DFT results

Formula  Symmetry  System  Theory  Result  experiment
ordered In0.8Al0.2Sb  I-4m2, no. 119  -  revTPSS  volume 33.9 Å³/atom  -
ZnSr2O3  Immm, no. 71  -  MACE-MPA-0 (machine-learned potential)  formation energy -2.27 eV/atom  -
TiMoSe2Te2  P2/m, no. 10  -  rVV10  volume 24.5 Å³/atom  -
HfPdCuIn  F-43m  -  SevenNet-l3i5 (machine-learned potential)  lowest optical phonon at the zone centre (negative if imaginary) 94.79 cm⁻¹  -
Bi2Au3Na2Cs  R-3m, no. 166  -  PET-OMAD-S (machine-learned potential)  formation energy -0.30 eV/atom  -
AlGa3InN5  Imm2, no. 44  -  HSE06  theoretical smallest direct gap 2.418 eV  -
CdSrH2O2F2  Pm, no. 6  -  r²SCAN  electron effective mass 0.48 m_e  -
α-quartz GeO2  P3_121, no. 152  +3% equibiaxial strain in (0001)  PBEsol  static dielectric constant 6.3  unstrained GeO2 (phase not stated): static permittivity = 7.44 (in the basal plane, 298 K, infrared)
CdHgSTe  R3m, no. 160  with the lattice vectors of HgZnSTe  r²SCAN  density of states within about 0.2 eV of the Fermi level 0.039 states/eV per atom  -
Sr2Se3  I41md  at 1 GPa  mBEEF  volume 28.6 Å³/atom  -
VCsS3  C222_1, no. 20  -  PBEsol+DMFT  largest lasting moment of a d shell in the paramagnet 0.093 μB; largest instantaneous moment of a d shell 1.727 μB  -
YMn2Cu  R3m  -  MACE-MPA-0 (machine-learned potential)  volume 17.7 Å³/atom  -
PdGa  P213  on the lattice of PdAl  r²SCAN+rVV10  theoretical band gap 0.00 eV  -
Ni2PtW  I-4m2, no. 119  -  PBEsol  elastic Debye temperature 378.4 K  -
RbCN  Pmmn  -  r²SCAN  volume 26.3 Å³/atom  -
BeCuGaTe3  Cm  -  PBEsol+D3(BJ)  volume 24.2 Å³/atom  -